GaSbTe$_{3}$ [R3m], in the InSbTe$_{3}$ lattice
functional: PBE+D3(BJ)
mean distance to the nearest neighbour: 2.950 Å
mean distance from the Ga site to its 6 nearest neighbours: 2.950 Å

GeZnO$_{2}$ [P4/nmm], in the SnZnO$_{2}$ lattice
functional: rev-vdW-DF2
mean distance to the nearest neighbour: 2.098 Å
mean distance from the Ge site to its 4 nearest neighbours: 2.178 Å

TaCrN$_{2}$ [Pmm2], in the TaWN$_{2}$ lattice
functional: PBE
mean distance to the nearest neighbour: 2.201 Å
mean distance from the Cr site to its 6 nearest neighbours: 2.219 Å

4H-Ge, (0001) in-plane biaxial strain of +4.5%, no out-of-plane cell relaxation
functional: PBEsol
mean distance to the nearest neighbour: 2.495 Å
shortest distance from Ge to its first shell of neighbours: 2.479 Å
longest distance from Ge to its first shell of neighbours: 2.538 Å